[r²SCAN] RbKO [Pnma, orthorhombic]: volume = 22.8 Å³ per atom
[GGA-PBE] Ba3Er4O9 [R3], gap: HSE06, wavelength: 589, thickness: 500 (remark: 4f levels left out): calculated Kane energy of the transition across the least direct gap = 1.13 eV
[r2SCAN+D3] SbSeOF₇ [P1, triclinic]: density = 3.85 g/cm³
[GGA-PBE] Hf₂Al₃C₃N [P6₃/mmc, hexagonal]: density = 7.74 g/cm³, energy above competing phases = 139 meV/atom, cohesive energy = 6.39 eV/atom, states at Fermi level = 0.16 per eV per atom